Calculations on Ge5Si3 (R3m, no. 160) (+0.75% strain applied along the [0001] axis) with SevenNet-0 (machine-learned potential) yield a volume of 22.2 Å³/atom.
Calculations on CuMgZn (Imma, no. 74) with DFT (LDA) yield a density of states within about 0.2 eV of the Fermi level of 0.231 states/eV per atom.
Calculations on MoSSe (P63mc, no. 186) with PBE+D3(BJ) yield a volume of 18.4 Å³/atom.
With DFT (r2SCAN), we obtain for CFKMnO3 (P-6m2, no. 187) (remark: not the ground state) a largest spin moment on one atom of 4.626 μB.